Calculated properties

Crystal & Space group & System & Method & Remark & Result \\
\hline
CuRuO4 & Pnc2 & - & r²SCAN, with independent particles & - & thin-film extinction coefficient (k) at λ = 248 nm 1.44; n_film(248 nm) 1.78 \\
MgHgSi2As4 & I-4 & - & r²SCAN & - & cell volume per atom 23.7 Å3/atom \\
monoclinic Hg2PSb3Sn2 & C2 & temperature: 300, mass of: Hg, mass: 112.4 & Boltzmann equation in r²SCAN+rVV10, with Hg's mass set to 112.4 & without scattering by electrons; metallic, and in good metals electrons carry most of the heat; the lattice part leaves out scattering by electrons, so may be too high & r2SCAN lattice thermal conductivity κ_lat in the b direction at 300 K from the Boltzmann transport equation with one element's mass altered 1.05 W/m·K; κL along c at 300 K (r2SCAN BTE, mass of one atomic species changed) 1.01 W/m·K \\
orthorhombic Rb2Te3 & Pnma & - & Boltzmann equation in r²SCAN+rVV10 & - & relative coherence contribution to the lattice thermal conductivity at 300 K (BTE, r2SCAN) 26.91 %; max/min LTC anisotropy at 300 K (DFT-r2SCAN + BTE) 1.32; lowest principal lattice thermal conductivity at 300 K from the phonon Boltzmann equation with r2SCAN force constants 0.39 W/m·K; r2SCAN Boltzmann-equation mean phonon linewidth relative to frequency at 300 K 4.30 %; directionally averaged lattice thermal conductivity κL at 300 K from the r2SCAN phonon BTE 0.47 W/m·K \\